## isolated Li⁰–Tl⁰ atom pair, lowest electronic state found, positive if the Tl end is positive
scalar-relativistic r2SCAN results
electric dipole moment at an internuclear distance of 1.5 Å: -2.15 D
electric dipole moment at an internuclear distance of 1.6 Å: -2.22 D
electric dipole moment at an internuclear distance of 1.8 Å: -2.48 D
electric dipole moment at an internuclear distance of 2 Å: -2.49 D
electric dipole moment at an internuclear distance of 2.2 Å: -3.01 D
electric dipole moment at an internuclear distance of 2.4 Å: -3.33 D